Simulation summary

| Compound | Symmetry | Case | Method | Total magnetic moment per atom [μB per atom] |
|---|---|---|---|---|
| FePt2Ni | P4/mmm | +2.25% shear strain between [110] and [001] | LDA | 1.1 |
| TiCo5 | Cm | - | PBEsol | 0.9 |
| BaRuO4 | I41/amd | on the lattice of CaRuO4 | PBEsol | 0.0 |
| MnFe3PtNi | Pmm2 | at 2.5 GPa | r2SCAN | 2.3 |
| Cr3Co | Pm-3n | - | LDA | 0.2 |
| Co3GaGe2 | P6/mmm | - | HSE06 | 0.2 |
| FePd6Mn | P4/mmm | - | LDA | 1.1 |
| Mg4MnSTe4 | I-4 | - | HSE06 | 0.5 |